First-principles data

HSE06 hybrid DFT predicts that In₂Ta₃Se₆ [R32, no. 155] has a calculated band gap E_g of 0.00 eV.
r2SCAN meta-GGA gives Zn₃CaF₈ [Cm, no. 8] a calculated widest band gap in the vicinity of the Fermi level of 4.637 eV and a calculated energy of the lowest unoccupied state relative to the highest occupied state of 4.637 eV.
HSE06 hybrid DFT predicts that Si₈P₇N [Cm, no. 8] has a strong-absorption edge at α = 10 × 10⁴ cm⁻¹ of 2.287 eV, a reflectance at 589 nm of 32.88 %, a refractive index at 589 nm of 3.667, an extinction coefficient κ (λ = 589 nm) of 0.268, a refractive index at 193 nm of 2.430 and an extinction coefficient κ (λ = 193 nm) of 2.641.
PET-OMat-S (machine-learned potential) predicts that a neutral Rh-on-Pd antisite (site 1 of 3) in Ca4RhPd3 [P4/mmm] (32-atom cell, from the pure elements) has a defect formation enthalpy ΔH_f of 0.88 eV.